Task: estimate the BEEF-vdW result for WMo7 in R-3m, rhombohedral.
Answer: density of states N(E) averaged over approximately E_F ± 0.4 eV 0.675 states/eV per atom

Q: What does r2SCAN+SOC give for a neutral In interstitial in Ag6InAl in R-3 (32-atom cell)?
A: The density of states N(E) averaged over approximately E_F ± 0.4 eV is 0.267 states/eV per atom.

Task: estimate the optB88-vdW result for Ta2W2S7Te in P1.
Answer: density of states N(E) averaged over approximately E_F ± 0.4 eV 0.459 states/eV per atom

Q: What does r2SCAN+SOC give for Zr4GaSi in I422, tetragonal?
A: The density of states N(E) averaged over approximately E_F ± 0.4 eV is 0.764 states/eV per atom.